{"formula": "pyrite-type GeN2", "sg": "Pa-3", "case": "Cl substituting for Ge, 1 in 8", "xc": "vdW-DF-C09", "remark": "doubtful: the moment doesn't fit the electron count, so bands are partly filled on this k-mesh", "net spin moment of the cell [μB]": 0.775, "largest spin moment on one atom [μB]": 0.266}
{"formula": "Al2NP", "sg": "Pmn21", "case": "neutral P-on-Al antisite (4-fold site), 32-atom cell", "xc": "hybrid DFT (HSE06)", "theoretical widest gap near the Fermi level [eV]": 1.497, "theoretical gap between filled and empty levels [eV]": 1.497}
{"formula": "TiTaC₂", "sg": "R-3m", "case": "Ti-site Mo (site 2 of 3), 25% Mo", "xc": "hybrid DFT (HSE06)", "density of states within about 0.4 eV of the Fermi level [states/eV per atom]": 0.244}
{"formula": "Pt₆AuSn", "sg": "P4/mmm", "case": "neutral Pt-site vacancy (next to 2 Au, 8 Pt and 2 Sn), 32-atom cell, from the pure elements", "xc": "PET-MAD-S 1.6 (machine-learned potential)", "defect formation energy [eV]": 1.04}